Computed values

formula, system, method, remark, overall ΔE per removed atom [eV]
alpha-AlF₃ (011̄2) slab with one surplus AlF₃ formula unit on the surface, "reaction Al* + 3 F* + 3 HCOOH(g) → Al(HCOO)3(g) + 3 HF(g) at the added Al atom (originally bonded to 5 F), 1.92 nm² surface cell", rev-vdW-DF2//r2SCAN+rVV10, r2SCAN+rVV10 missed its lab check on which materials etch, 2.87